ordered Sr₀.₅Ca₀.₅O (#166)
functional: HSE06
calculated E_g: 4.94 eV

YGaSe₂ (yttrium gallium selenide) (#166)
functional: HSE06
calculated E_g: 0.88 eV

RbInBr₂ (rubidium indium bromide) (#141)
functional: HSE06
calculated E_g: 3.03 eV

LaOs₂Si₂ (lanthanum osmium silicide) (#139)
functional: r2SCAN
calculated E_g: 0.00 eV

CsCl-type OsAl
functional: PBE
calculated E_g: 0.00 eV
measured: band gap = 0 eV (a metal, no gap)

PbP₂O₇ (#4)
functional: r2SCAN+rVV10
calculated E_g: 2.67 eV

UIr₂Si₂ (uranium iridium silicide) (#129), no spin
functional: r2SCAN
calculated E_g: 0.00 eV
measured: UIr2Si2 (CaBe2Ge2 type, P4/nmm): band gap = 0 eV (a metal, no gap)

Tb₂HfN₂S₂ (#160)
functional: r2SCAN
remark: 4f levels left out
calculated E_g: 1.38 eV

SrBiSbO₆ (#149)
functional: HSE06
calculated E_g: 3.35 eV

Ac₂ZnTiO₆ (actinium zinc titanium oxide) (#225)
functional: r2SCAN
calculated E_g: 3.27 eV

potassium hexafluoroantimonate(V) (#148)
functional: HSE06
calculated E_g: 7.67 eV

KVO2(TeO3) (Pna21)
functional: an optimally tuned hybrid with spin-orbit coupling
calculated E_g: 4.33 eV